| Crystal | Symmetry | System | Method | Result |
|---|---|---|---|---|
| CoAg3 | Pm-3m | - | PBEsol | lowest optical-branch frequency at the BZ center (negative for an imaginary mode) 114.9 1/cm |
| NiTa2Br12 | P-1 | - | HSE06 | calculated band gap 2.48 eV |
| Ni2Ag2In5Bi | P3m1 | (0001) in-plane biaxial strain of -3% | PBEsol | cell volume per atom 20.3 Å³/atom |
| Pb4H6Cl10Si4 | P-1 | [100] axis strained uniaxially by -1.2% | r2SCAN+D3(BJ) | cell volume per atom 25.4 Å³/atom |
| Pd6Ni2AgSn3 | C2/m | - | PBEsol | enthalpy of formation -0.39 eV per atom |
| RbZnInCl6 | P312 | lattice parameters set to CsZnInCl6 values | GW (G₀W₀@r2SCAN) | calculated direct band gap 6.490 eV |
| NaAlSe2 | P-3m1 | - | HSE06 | calculated direct band gap 3.259 eV; harmonic average of the effective mass of holes over crystal directions 0.506 m0 |
| CaCu2Se2 | P-3m1 | - | PBEsol | lowest optical-branch frequency at the BZ center (negative for an imaginary mode) 51.62 1/cm |
| MnCu3Te2Se2 | Cmm2 | - | r2SCAN | polycrystalline longitudinal sound velocity 2.719 km/s; polycrystalline transverse sound velocity 1.606 km/s; θD from elastic constants 185.6 K |
| ScAuPb5 | P4/mmm | - | N12 | mean density of states in a window of roughly ±0.2 eV centred on EF 0.624 states/eV per atom |
| BaSr2Sc2O6 | I4/mmm | - | r2SCAN | cell volume per atom 15.8 Å³/atom |
| Ca2TiRh3 | R-3m | (11-20) in-plane biaxial strain of +3.6% | PET-MAD-S 1.6 (machine-learned potential) | E_strain 28.48 meV/atom; average in-plane stress (σxx + σyy)/2 (tensile > 0) 6.650 GPa |